Calculated properties

DFT (PBEsol) gives palladium monosilicide in P4/nmm, #129 a K0 of 174 GPa.
rVV10 gives P substituting for S (site 4 of 6) in ScSb3S6 in P21/m (1 in 24) a substitutional energy of 2.08 eV.